First-principles data

[HSE06 (partly with r2SCAN force constants) + T-matrix] 4H-SiC (P63mc), Mn on Si's site, 4H polytype, quasi-cubic (k) Si site, charge +1, 2 unpaired electrons (remark: not checked against measurements; the defect's scattering is probably a little low; a charged defect's resonance can depend on the cell's size; leaves out scattering by the defect's spin or reorientation; from a small supercell, whose images affect the defect strongly): lowest phonon scattering resonance frequency (sharp or broad) from phase-shift analysis = 6.3 THz
[r2SCAN meta-GGA] non-crystalline Ga-Zn oxide of metal composition Ga:Zn = 1:2, O atom (bonded to 1 Ga and 3 Zn; 3.98 Å from the defect) at an O vacancy (charge +2; the missing O was bonded to 4 Zn; nearest metals Zn at 2.2 Å, Zn at 2.6 Å, Zn at 2.8 Å, Ga at 3.1 Å and Zn at 3.3 Å) (remark: not checked against measurements; a learned potential made the glass; includes a lasting rearrangement of the glass; without the cell's charged background, about 0.2 eV higher per unit of positive charge; with the core hole its sign may differ): initial-state chemical shift of the O 1s binding energy from its mean in the defect-free film = -0.22 eV, defect-induced initial-state shift in the O 1s binding energy of the same atom = 0.11 eV
[DD-PBE0 on HSE06 geometries] m-ZrO2, C–C defect pair (CO–CO), charge -1, spin 1/2, on the O site with 4 Zr at a mean 2.21 Å and the O site with 3 Zr at a mean 2.09 Å, about C1 symmetry, nucleus: Zr with 6 O at 2.03 to 2.51 Å and 1 C at 2.26 Å, 2.26 Å from the atom with the most spin (remark: this charge is never the stable one): Voronoi spin population of the atom = 0.095 electrons
[binary-encounter-Bethe (BEB) theory on G0W0 levels//ωB97X-D3(BJ)] gaseous SnHCl2, name: dichlorohydridotin (remark: not checked against measurements): incident electron energy at maximum ionization cross section = 62 eV
[r2SCAN meta-GGA] near-interfacial V_O in a stack of nitrided SiO2 on the polar basal planes of 4H-SiC, 2.1 Å into the amorphous SiO2 from interface 1, the Si face, (0001), of 4H-SiC against nitrided SiO2, total charge +1, reaction: Si-H-Si → Si-Si + H on a nearby anion (remark: one path at one site in one model; only H's modes are counted; not checked against measurements): zero-point energy of the transition state minus that of the reactant state, with hydrogen = -0.031 eV, ZPE correction to the forward barrier (D) = -0.022 eV, ΔE_ZPE,rev (H) = -0.151 eV, zero-point correction to the reverse barrier with deuterium = -0.107 eV, zero-point energy correction to the reaction energy, with hydrogen = 0.120 eV, zero-point energy correction to the reaction energy, with deuterium = 0.085 eV
[DD-PBE0 on HSE06 geometries] monoclinic HfO2 (P2_1/c), Ta–Ca defect pair (TaHf–CaHf), charge state -2, total spin 1/2, approximate point group C1: total spin population on the Ca atoms = 0.00 electrons, total spin population on the Hf atoms = 0.09 electrons, total spin population on the O atoms = 0.26 electrons, total spin population on the Ta atoms = 0.66 electrons
[r2SCAN+rVV10] Sr/Ta co-doped orthorhombic Pbcn HfO2 with 6.25% Sr and 12.5% Ta on the cation sites, zero pressure, one Hf26Ta4Sr2O64 SQS: cell volume per cation = 36.24 Å3
[r2SCAN meta-GGA] diamond-cubic Ge (Fd-3m), C–Bi defect pair (CGe–BiGe), at the measured lattice, charge +1, C3v symmetry, local vibrational mode: the 2nd highest of 2 (remark: less sure, as it changed much with one k-point): Δω_harm (¹²C→¹³C at defect C) = -17.4 cm^-1